Computed values

Ho6FeBi2 intermetallic in P-62m | r²SCAN+rVV10 | bulk elastic modulus: 62 GPa
LiBeP in F-43m | the study of doping limits (r²SCAN, against HSE06's band edges) | CBM energy minus n-type Fermi-level pinning energy: 0.48 eV | p-type doping limit above the VBM: 0.20 eV
Zr7MoN8 in Fm-3m | r²SCAN+rVV10 | volume per atom: 11.7 Å³/atom
titanium vanadium nitride TiV3N4 in Pm-3m, v_{N} (q = 0) | r²SCAN with the RPA's correction | nitrogen vacancy energy E_vac with the random-phase approximation (RPA) correction: 1.79 eV